First-principles data

DFT (r2SCAN) gives an In atom (bonded to 5 O; 3.55 Å from the defect) at an O vacancy (charge 0; the missing O was bonded to 1 In, 1 Ga and 2 Zn; nearest metals Ga at 1.5 Å, In at 1.9 Å, Zn at 2.2 Å, Zn at 2.5 Å and In at 3.5 Å) in amorphous phase of InGaZnO$_{4}$ (270 K/ps quench) (remark: such values missed their lab check, which had only other elements; a learned potential made the glass) a quadrupole coupling C_Q of ¹¹⁵In of -116 MHz and a field-gradient asymmetry η of 0.54.